r²SCAN predicts that the lithium interstitial in N3Ta4 (I4/mmm) (vacancy-ordered rock-salt structure) has a Bader charge of Li of 0.71 e, a magnetic moment of Li of 0 μB, a relaxation volume of 6.9 Å³ and a shortest Li-Ta distance of 2.22 Å.

r²SCAN gives a lithium atom occupying a titanium lattice site in TiSi2 (titanium disilicide) (Cmcm) a Bader charge of Li of 0.86 e, a magnetic moment of Li of 0 μB, a relaxation volume of 0.8 Å³, a shortest Li-Si distance of 2.54 Å and a shortest Li-Ti distance of 3.24 Å.

r²SCAN gives Sn on Hf's site next to interstitial Li in monoclinic HfO2 (P21/c) (charge -1, atom: Li with 4 O at 1.83 to 1.98 Å, 4 Hf at 2.49 to 2.84 Å and 1 Sn at 2.65 Å, part of the defect) a Bader charge of Li (ground state) of 0.82 e.

r²SCAN gives interstitial Li in NbSi2 (P6222) a Bader charge of Li of 0.75 e, a magnetic moment of Li of 0 μB, a relaxation volume of 9.7 Å³, a shortest Li-Si distance of 2.09 Å and a shortest Li-Nb distance of 2.63 Å.

r²SCAN gives migration of the lithium interstitial in Ta2C (tantalum hemicarbide) (P-3m1) a Bader charge of Li (in the lowest state) of 0.74 e, a magnetic moment of Li (in the lowest state) of 0 μB, a relaxation volume (in the lowest state) of 9.0 Å³, a shortest Li-Ta distance (in the lowest state) of 2.29 Å and a shortest Li-C distance (in the lowest state) of 2.43 Å.

r²SCAN gives Li on Ta's site in amorphous Ni50Ta50 (mean over sites) (remark: a learned potential made the glass) a Bader charge of Li of 0.82 e, a Bader volume of Li of 2.9 Å³, a magnetic moment of Li of 0 μB and a distance from Li to its nearest atom of 2.39 Å.

r²SCAN gives interstitial Li in Ta4N5 (I4/m) a Bader charge of Li of 0.89 e, a magnetic moment of Li of 0 μB, a relaxation volume of 1.7 Å³ and a shortest Li-N distance of 2.12 Å.